zinc-blende SiGe, interstitial cobalt atom, an ordered alloy, charge +1, spin 1, about Td symmetry, nucleus: Ge with 4 Si at 2.40 to 2.44 Å and 1 Co at 2.81 Å, 2.81 Å from the atom with the most spin, mean of 6 alike by PBEsol on HSE06 geometries => N↑ − N↓ in the atom's Voronoi cell 0.008 electrons
ferroelectric orthorhombic hafnium oxide, tantalum-for-hafnium substitution paired with a lanthanum-for-hafnium substitution, charge -1, spin 1/2, about C1 symmetry, nucleus: Hf with 7 O at 2.04 to 2.24 Å, 3.51 Å from the atom with the most spin by DFT-HSE06 (remark: the electron may be partly the host's own) => N↑ − N↓ in the atom's Voronoi cell 0.004 electrons, d-orbital spin population in the atom's PAW sphere 0.002 electrons
4H-silicon carbide, interstitial iridium atom, 4H polytype, charge 0, spin 1/2, about C1 symmetry, nucleus: Si with 4 C at 1.77 to 1.89 Å, 1.77 Å from the atom with the most spin by DFT-HSE06 => N↑ − N↓ in the atom's Voronoi cell 0.029 electrons, site-projected net spin of s character (PAW sphere) 0.002 electrons, l = 1 component of the spin population in the atom's PAW sphere 0.003 electrons, d-orbital spin population in the atom's PAW sphere 0.010 electrons
diamond (carbon), substitutional lithium, charge 0, spin 3/2, about C3v symmetry, nucleus: C with 4 C at 1.48 to 1.55 Å, 1.48 Å from the atom with the most spin, mean of 3 alike by r2SCAN on HSE06 geometries => N↑ − N↓ in the atom's Voronoi cell 0.005 electrons
HZO [Pc], silver-for-hafnium substitution, polar orthorhombic phase, Hf and Zr in alternate (001) planes, charge -2, spin 1/2, about C1 symmetry, nucleus: Ag with 5 O at 2.10 to 2.43 Å, part of the defect and with the most spin by PBEsol on HSE06 geometries => N↑ − N↓ in the atom's Voronoi cell 0.442 electrons
HfSiO4 [I41/amd], P on Si's site next to a vacancy of Hf, charge 0, spin 1/2, about C1 symmetry, nucleus: Hf with 8 O at 1.97 to 2.36 Å, 2.36 Å from the atom with the most spin by PBEsol on HSE06 geometries (remark: this charge is never the stable one) => N↑ − N↓ in the atom's Voronoi cell -0.008 electrons
diamond cubic Si [Fd-3m], Au on Si's site next to interstitial vanadium (V, which isn't a vacancy), charge -1, spin 3/2, about C3v symmetry, nucleus: Si with 4 Si at 2.32 to 2.43 Å and 1 V at 2.49 Å, 2.49 Å from the atom with the most spin, mean of 3 alike by PBEsol on HSE06 geometries (remark: sensitive to the k-mesh) => N↑ − N↓ in the atom's Voronoi cell 0.094 electrons
alpha-quartz silica, interstitial copper atom paired with a magnesium-for-silicon substitution, charge +2, spin 3/2, about C1 symmetry, nucleus: Mg with 4 O at 1.91 to 1.95 Å, part of the defect, 1.95 Å from the atom with the most spin by DFT-HSE06 => N↑ − N↓ in the atom's Voronoi cell -0.001 electrons, site-projected net spin of s character (PAW sphere) -0.004 electrons, l = 1 component of the spin population in the atom's PAW sphere -0.003 electrons
wurtzite AlN [P63mc], Ta on Al's site, charge -1, spin 3/2, about Cs symmetry, nucleus: Al with 4 N at 1.85 to 1.91 Å, 5.25 Å from the atom with the most spin by DFT-HSE06 (remark: sensitive to the k-mesh) => N↑ − N↓ in the atom's Voronoi cell 0.014 electrons, site-projected net spin of s character (PAW sphere) 0.005 electrons, l = 1 component of the spin population in the atom's PAW sphere 0.004 electrons, d-orbital spin population in the atom's PAW sphere 0.001 electrons
gallium phosphide, gallium vacancy paired with a silicon-for-gallium substitution, charge 0, spin 1, about Cs symmetry, nucleus: Ga with 4 P at 2.35 to 2.38 Å, 2.35 Å from the atom with the most spin, mean of 2 alike by DD-PBE0 on HSE06 geometries => N↑ − N↓ in the atom's Voronoi cell 0.012 electrons
m-zirconia, ruthenium-for-zirconium substitution, charge -3, spin 1/2, about C1 symmetry, nucleus: Zr with 7 O at 1.98 to 2.30 Å, 3.65 Å from the atom with the most spin by DD-PBE0 on HSE06 geometries (remark: this charge is never the stable one) => N↑ − N↓ in the atom's Voronoi cell 0.008 electrons
wurtzite GaN [P63mc], Cd on Ga's site next to Mn on Ga's site, charge -1, spin 2, about Cs symmetry, nucleus: Mn with 4 N at 1.87 to 2.01 Å, part of the defect and with the most spin by DD-PBE0 on HSE06 geometries => N↑ − N↓ in the atom's Voronoi cell 3.758 electrons
beta-Ga2O3 [C2/m], N on O's site next to S on O's site, charge 0, spin 1/2, on the O site with 3 Ga at a mean 1.91 Å and the O site with 3 Ga at a mean 1.87 Å, about C1 symmetry, nucleus: S with 3 Ga at 2.19 to 2.28 Å, part of the defect, 3.21 Å from the atom with the most spin by PBEsol on HSE06 geometries (remark: this charge is never the stable one) => N↑ − N↓ in the atom's Voronoi cell 0.038 electrons
anatase (titanium dioxide), cobalt-for-titanium substitution, charge -1, spin 2, about Cs symmetry, nucleus: Co with 6 O at 1.88 to 2.09 Å, part of the defect and with the most spin by DD-PBE0 on HSE06 geometries => N↑ − N↓ in the atom's Voronoi cell 3.127 electrons
beta-silicon nitride, nitrogen vacancy paired with a hafnium-for-silicon substitution, charge 0, spin 1/2, on the N site with 3 Si at a mean 1.73 Å, about Cs symmetry, nucleus: Si with 3 N at 1.72 to 1.79 Å, 2.66 Å from the atom with the most spin by DD-PBE0 on HSE06 geometries => N↑ − N↓ in the atom's Voronoi cell 0.199 electrons
alpha-alumina [R-3c], calcium-for-aluminum substitution paired with a carbon-for-aluminum substitution, charge -1, spin 1/2, about C1 symmetry, nucleus: Al with 6 O at 1.83 to 1.97 Å, 2.7 Å from the atom with the most spin by PBEsol on HSE06 geometries => N↑ − N↓ in the atom's Voronoi cell 0.011 electrons
A-type lanthanum oxide, hafnium-for-lanthanum substitution paired with a hafnium-for-lanthanum substitution, charge +1, spin 1/2, about C1 symmetry, nucleus: La with 7 O at 2.39 to 2.63 Å, 4.01 Å from the atom with the most spin by r2SCAN on HSE06 geometries (remark: this charge is never the stable one) => N↑ − N↓ in the atom's Voronoi cell 0.006 electrons
gallium arsenide, tellurium-for-arsenic substitution paired with gallium on the arsenic site, charge 0, spin 1/2, about Cs symmetry, nucleus: Ga with 3 As at 2.45 to 2.47 Å and 1 Ga at 2.56 Å, 2.56 Å from the atom with the most spin by r2SCAN on HSE06 geometries => N↑ − N↓ in the atom's Voronoi cell 0.211 electrons
zirconium silicate [I41/amd], silicon–oxygen divacancy, charge -1, spin 1/2, about C1 symmetry, nucleus: Si with 4 O at 1.62 to 1.63 Å, 3.74 Å from the atom with the most spin by DD-PBE0 on HSE06 geometries (remark: this charge is never the stable one) => N↑ − N↓ in the atom's Voronoi cell 0.009 electrons